First-principles data

Q: What does LDA give for the (110) surface of AgCdIn in Fmmm (9.3 Å film)?
A: The WF is 4.5 eV.